spinel MgSc₂Te₄, temperature: 300, grain: 50
functional: Boltzmann equation in PET-MAD, on a structure that the potential relaxed and DFT didn't
relative coherence contribution to the lattice thermal conductivity at 300 K (BTE, machine-learned potential): 4 %
relative contribution of four-phonon processes to the scattering of heat-carrying modes at 300 K, from the Boltzmann transport equation with a machine-learned potential: 8 %
phonon mean free path at 50% cumulative lattice thermal conductivity at 300 K (BTE, machine-learning potential): 85.5 nm
κ_l,avg (grain size 50 nm, 300 K, MLIP-BTE): 1.77 W m⁻¹ K⁻¹

CuZn2GaS4 [I-42m], temperature: 300
functional: Boltzmann equation in PET-MAD, on a structure that the potential relaxed and DFT didn't
relative coherence contribution to the lattice thermal conductivity at 300 K (BTE, machine-learned potential): 1 %
relative contribution of four-phonon processes to the scattering of heat-carrying modes at 300 K, from the Boltzmann transport equation with a machine-learned potential: 17 %
phonon mean free path at 50% cumulative lattice thermal conductivity at 300 K (BTE, machine-learning potential): 233.2 nm

RbKO₂ [C2/c, no. 15], temperature: 300
functional: Boltzmann equation in PET-MAD, on a structure that the potential relaxed and DFT didn't
relative coherence contribution to the lattice thermal conductivity at 300 K (BTE, machine-learned potential): 16 %
relative contribution of four-phonon processes to the scattering of heat-carrying modes at 300 K, from the Boltzmann transport equation with a machine-learned potential: 15 %
phonon mean free path at 50% cumulative lattice thermal conductivity at 300 K (BTE, machine-learning potential): 8.5 nm

Rb₃Na₂ThP₃ [C2/m, no. 12], temperature: 300
functional: Boltzmann equation in PET-MAD, on a structure that the potential relaxed and DFT didn't
relative coherence contribution to the lattice thermal conductivity at 300 K (BTE, machine-learned potential): 20 %
relative contribution of four-phonon processes to the scattering of heat-carrying modes at 300 K, from the Boltzmann transport equation with a machine-learned potential: 14 %
phonon mean free path at 50% cumulative lattice thermal conductivity at 300 K (BTE, machine-learning potential): 16.6 nm

Sr₂CSO₆ [Pm, no. 6], temperature: 300
functional: Boltzmann equation in PET-MAD, on a structure that the potential relaxed and DFT didn't
relative coherence contribution to the lattice thermal conductivity at 300 K (BTE, machine-learned potential): 19 %
relative contribution of four-phonon processes to the scattering of heat-carrying modes at 300 K, from the Boltzmann transport equation with a machine-learned potential: 16 %
phonon mean free path at 50% cumulative lattice thermal conductivity at 300 K (BTE, machine-learning potential): 8.2 nm

K₃AsSe₄ [R3c, no. 161], temperature: 300
functional: Boltzmann equation in PET-MAD, on a structure that the potential relaxed and DFT didn't
relative coherence contribution to the lattice thermal conductivity at 300 K (BTE, machine-learned potential): 46 %
relative contribution of four-phonon processes to the scattering of heat-carrying modes at 300 K, from the Boltzmann transport equation with a machine-learned potential: 23 %
phonon mean free path at 50% cumulative lattice thermal conductivity at 300 K (BTE, machine-learning potential): 2.1 nm

TlYSe₂ [R-3m, no. 166], temperature: 300
functional: Boltzmann equation in PET-MAD, on a structure that the potential relaxed and DFT didn't
relative coherence contribution to the lattice thermal conductivity at 300 K (BTE, machine-learned potential): 5 %
relative contribution of four-phonon processes to the scattering of heat-carrying modes at 300 K, from the Boltzmann transport equation with a machine-learned potential: 20 %
phonon mean free path at 50% cumulative lattice thermal conductivity at 300 K (BTE, machine-learning potential): 5.5 nm

RbBaI₃ [Pnma, no. 62], temperature: 300
functional: Boltzmann equation in PET-MAD, on a structure that the potential relaxed and DFT didn't
relative coherence contribution to the lattice thermal conductivity at 300 K (BTE, machine-learned potential): 30 %
relative contribution of four-phonon processes to the scattering of heat-carrying modes at 300 K, from the Boltzmann transport equation with a machine-learned potential: 12 %
phonon mean free path at 50% cumulative lattice thermal conductivity at 300 K (BTE, machine-learning potential): 8.6 nm

AgCu₂PSe₃S [Pmn2₁, no. 31], temperature: 300
functional: Boltzmann equation in PET-MAD, on a structure that the potential relaxed and DFT didn't
relative coherence contribution to the lattice thermal conductivity at 300 K (BTE, machine-learned potential): 27 %
relative contribution of four-phonon processes to the scattering of heat-carrying modes at 300 K, from the Boltzmann transport equation with a machine-learned potential: 19 %
phonon mean free path at 50% cumulative lattice thermal conductivity at 300 K (BTE, machine-learning potential): 11.1 nm

lambda-ditantalum pentoxide [Pbam, no. 55], temperature: 300
functional: Boltzmann equation in PET-MAD, on a structure that the potential relaxed and DFT didn't
relative coherence contribution to the lattice thermal conductivity at 300 K (BTE, machine-learned potential): 9 %
relative contribution of four-phonon processes to the scattering of heat-carrying modes at 300 K, from the Boltzmann transport equation with a machine-learned potential: 9 %
phonon mean free path at 50% cumulative lattice thermal conductivity at 300 K (BTE, machine-learning potential): 13.9 nm

Al₂CrO₆ [R3m, no. 160], temperature: 300
functional: Boltzmann equation in PET-OMat, on a structure that the potential relaxed and DFT didn't
relative coherence contribution to the lattice thermal conductivity at 300 K (BTE, machine-learned potential): 6 %
relative contribution of four-phonon processes to the scattering of heat-carrying modes at 300 K, from the Boltzmann transport equation with a machine-learned potential: 5 %
phonon mean free path at 50% cumulative lattice thermal conductivity at 300 K (BTE, machine-learning potential): 46.5 nm

KCuS [Pnma, no. 62], temperature: 300
functional: Boltzmann equation in PET-MAD, on a structure that the potential relaxed and DFT didn't
relative coherence contribution to the lattice thermal conductivity at 300 K (BTE, machine-learned potential): 11 %
relative contribution of four-phonon processes to the scattering of heat-carrying modes at 300 K, from the Boltzmann transport equation with a machine-learned potential: 22 %
phonon mean free path at 50% cumulative lattice thermal conductivity at 300 K (BTE, machine-learning potential): 8.1 nm

K₂Zn₂O₃ [P2₁/c, no. 14], temperature: 300
functional: Boltzmann equation in PET-MAD, on a structure that the potential relaxed and DFT didn't
relative coherence contribution to the lattice thermal conductivity at 300 K (BTE, machine-learned potential): 11 %
relative contribution of four-phonon processes to the scattering of heat-carrying modes at 300 K, from the Boltzmann transport equation with a machine-learned potential: 17 %
phonon mean free path at 50% cumulative lattice thermal conductivity at 300 K (BTE, machine-learning potential): 15.4 nm

TiFeOsSi [P4/nmm, no. 129], temperature: 300
functional: Boltzmann equation in PET-OMat, on a structure that the potential relaxed and DFT didn't
relative coherence contribution to the lattice thermal conductivity at 300 K (BTE, machine-learned potential): 1 %
relative contribution of four-phonon processes to the scattering of heat-carrying modes at 300 K, from the Boltzmann transport equation with a machine-learned potential: 4 %
phonon mean free path at 50% cumulative lattice thermal conductivity at 300 K (BTE, machine-learning potential): 23.4 nm

Na₄MgCr₃O₁₂ [I-4, no. 82], temperature: 300
functional: Boltzmann equation in PET-MAD, on a structure that the potential relaxed and DFT didn't
relative coherence contribution to the lattice thermal conductivity at 300 K (BTE, machine-learned potential): 61 %
relative contribution of four-phonon processes to the scattering of heat-carrying modes at 300 K, from the Boltzmann transport equation with a machine-learned potential: 17 %
phonon mean free path at 50% cumulative lattice thermal conductivity at 300 K (BTE, machine-learning potential): 5.4 nm

RbP₂N₃F₂ [Fdd2, no. 43], temperature: 300
functional: Boltzmann equation in PET-OMAD, on a structure that the potential relaxed and DFT didn't
relative coherence contribution to the lattice thermal conductivity at 300 K (BTE, machine-learned potential): 15 %
relative contribution of four-phonon processes to the scattering of heat-carrying modes at 300 K, from the Boltzmann transport equation with a machine-learned potential: 14 %
phonon mean free path at 50% cumulative lattice thermal conductivity at 300 K (BTE, machine-learning potential): 4.2 nm

KLa₂PaO₆ [P-3m1, no. 164], temperature: 300
functional: Boltzmann equation in PET-MAD, on a structure that the potential relaxed and DFT didn't
relative coherence contribution to the lattice thermal conductivity at 300 K (BTE, machine-learned potential): 12 %
relative contribution of four-phonon processes to the scattering of heat-carrying modes at 300 K, from the Boltzmann transport equation with a machine-learned potential: 7 %
phonon mean free path at 50% cumulative lattice thermal conductivity at 300 K (BTE, machine-learning potential): 9.1 nm

RbTlTe2 [I4/mcm], temperature: 300
functional: Boltzmann equation in PET-MAD, on a structure that the potential relaxed and DFT didn't
relative coherence contribution to the lattice thermal conductivity at 300 K (BTE, machine-learned potential): 6 %
relative contribution of four-phonon processes to the scattering of heat-carrying modes at 300 K, from the Boltzmann transport equation with a machine-learned potential: 14 %
phonon mean free path at 50% cumulative lattice thermal conductivity at 300 K (BTE, machine-learning potential): 15.8 nm

HgBeF₄ [I4₁/a, no. 88], temperature: 300
functional: Boltzmann equation in PET-MAD, on a structure that the potential relaxed and DFT didn't
relative coherence contribution to the lattice thermal conductivity at 300 K (BTE, machine-learned potential): 16 %
relative contribution of four-phonon processes to the scattering of heat-carrying modes at 300 K, from the Boltzmann transport equation with a machine-learned potential: 12 %
phonon mean free path at 50% cumulative lattice thermal conductivity at 300 K (BTE, machine-learning potential): 6.4 nm

sodium monouranate [Pbam, no. 55], temperature: 300
functional: Boltzmann equation in PET-OMat, on a structure that the potential relaxed and DFT didn't
relative coherence contribution to the lattice thermal conductivity at 300 K (BTE, machine-learned potential): 10 %
relative contribution of four-phonon processes to the scattering of heat-carrying modes at 300 K, from the Boltzmann transport equation with a machine-learned potential: 15 %
phonon mean free path at 50% cumulative lattice thermal conductivity at 300 K (BTE, machine-learning potential): 5.9 nm

lithium monouranate [C2/m, no. 12], temperature: 300
functional: Boltzmann equation in PET-OMat, on a structure that the potential relaxed and DFT didn't
relative coherence contribution to the lattice thermal conductivity at 300 K (BTE, machine-learned potential): 3 %
relative contribution of four-phonon processes to the scattering of heat-carrying modes at 300 K, from the Boltzmann transport equation with a machine-learned potential: 8 %
phonon mean free path at 50% cumulative lattice thermal conductivity at 300 K (BTE, machine-learning potential): 37.5 nm

TlCo2SbO6 [C2/m], temperature: 300
functional: Boltzmann equation in PET-MAD, on a structure that the potential relaxed and DFT didn't
relative coherence contribution to the lattice thermal conductivity at 300 K (BTE, machine-learned potential): 1 %
relative contribution of four-phonon processes to the scattering of heat-carrying modes at 300 K, from the Boltzmann transport equation with a machine-learned potential: 7 %
phonon mean free path at 50% cumulative lattice thermal conductivity at 300 K (BTE, machine-learning potential): 29.8 nm

magnesium chromate(VI) [Cmcm, no. 63], temperature: 300
functional: Boltzmann equation in PET-MAD, on a structure that the potential relaxed and DFT didn't
relative coherence contribution to the lattice thermal conductivity at 300 K (BTE, machine-learned potential): 4 %
relative contribution of four-phonon processes to the scattering of heat-carrying modes at 300 K, from the Boltzmann transport equation with a machine-learned potential: 9 %
phonon mean free path at 50% cumulative lattice thermal conductivity at 300 K (BTE, machine-learning potential): 20.4 nm

TbAuTe₂ [P2₁2₁2₁, no. 19], temperature: 300
functional: Boltzmann equation in PET-OMat, on a structure that the potential relaxed and DFT didn't
relative coherence contribution to the lattice thermal conductivity at 300 K (BTE, machine-learned potential): 12 %
relative contribution of four-phonon processes to the scattering of heat-carrying modes at 300 K, from the Boltzmann transport equation with a machine-learned potential: 9 %
phonon mean free path at 50% cumulative lattice thermal conductivity at 300 K (BTE, machine-learning potential): 22.0 nm